{"formula": "Rh3InSr2O8", "sg": "R3m", "xc": "r2SCAN + spin-orbit coupling", "spin-orbit-induced spin splitting in the valence band [meV]": 11, "spin-splitting parameter α of the valence band [eV Å]": 0.09, "SOC-induced conduction-band spin splitting [meV]": 0.00}
{"formula": "CaSe2O5", "sg": "Pbcn", "xc": "r2SCAN + spin-orbit coupling", "spin-orbit-induced spin splitting in the valence band [meV]": 0.00, "spin-splitting parameter α of the valence band [eV Å]": 0.00, "SOC-induced conduction-band spin splitting [meV]": 0.00, "CB spin-splitting coefficient α [eV Å]": 0.00}
{"formula": "ZnMg2Cl6", "sg": "P-31m", "xc": "r2SCAN + spin-orbit coupling", "spin-orbit-induced spin splitting in the valence band [meV]": 0.00, "spin-splitting parameter α of the valence band [eV Å]": 0.00, "SOC-induced conduction-band spin splitting [meV]": 0.00, "CB spin-splitting coefficient α [eV Å]": 0.00}
{"formula": "SnN2F2", "sg": "Cm", "xc": "r2SCAN + spin-orbit coupling", "spin-orbit-induced spin splitting in the valence band [meV]": 13, "SOC-induced conduction-band spin splitting [meV]": 0.00, "CB spin-splitting coefficient α [eV Å]": 0.10}
{"formula": "K5RbF6", "sg": "C2/m", "xc": "r2SCAN + spin-orbit coupling", "spin-orbit-induced spin splitting in the valence band [meV]": 0.00, "spin-splitting parameter α of the valence band [eV Å]": 0.00, "SOC-induced conduction-band spin splitting [meV]": 0.00, "CB spin-splitting coefficient α [eV Å]": 0.00}
{"formula": "C11H13N5", "sg": "P-1", "xc": "r2SCAN + spin-orbit coupling", "spin-orbit-induced spin splitting in the valence band [meV]": 0.00, "spin-splitting parameter α of the valence band [eV Å]": 0.00, "SOC-induced conduction-band spin splitting [meV]": 0.00, "CB spin-splitting coefficient α [eV Å]": 0.00}
{"formula": "Rb3CsCl4", "sg": "Cmmm", "xc": "r2SCAN + spin-orbit coupling", "spin-orbit-induced spin splitting in the valence band [meV]": 0.00, "spin-splitting parameter α of the valence band [eV Å]": 0.00, "SOC-induced conduction-band spin splitting [meV]": 0.00, "CB spin-splitting coefficient α [eV Å]": 0.00}
{"formula": "Ba3Zn2(BO3)3F", "sg": "Pnma", "xc": "r2SCAN + spin-orbit coupling", "spin-orbit-induced spin splitting in the valence band [meV]": 0.00, "spin-splitting parameter α of the valence band [eV Å]": 0.00, "SOC-induced conduction-band spin splitting [meV]": 0.00, "CB spin-splitting coefficient α [eV Å]": 0.00}